{"formula": "Ti substituting for Co at the coincidence interface of Si-terminated CoSi2(111) with Ta-terminated WC-type TaN(0001)", "case": "1 solute per 0.86 nm², 7:12 surface unit cell match, twist angle 10.9°, TaN strain -2.2% and -2.2%", "xc": "r2SCAN meta-GGA", "remark": "not checked against measurements; an idealized interface, with no sites tried inside the TaN; the conductor would break within itself first", "fracture-surface segregation energy of a substitutional solute relative to bulk CoSi2, solute on the CoSi2 side (negative if bound) [eV]": -0.47}
{"formula": "B_Si at the CoSi2(111)/3C-SiC(111) coincidence interface with Si termination on both sides", "case": "1 solute per 1.10 nm², 9:13 surface unit cell match, twist angle 13.9°, SiC strain 1.5% and 1.5%", "xc": "r2SCAN meta-GGA", "remark": "not checked against measurements; an idealized interface, with no sites tried inside the SiC; includes a transfer of charge that parted faces wouldn't have", "surface segregation energy from a substitutional site in bulk CoSi2 to the SiC fracture surface (negative if favorable) [eV]": -0.18}